DFT results

r²SCAN predicts that LiKTe (P4/nmm, no. 129) has a modulus of rigidity (G) of 13 GPa and a Young's modulus of elasticity of 32 GPa. r²SCAN gives Sn$_{3}$Cd$_{6}$La$_{2}$ (P-62m, no. 189) a net magnetic moment μ of 0.00 μB/atom.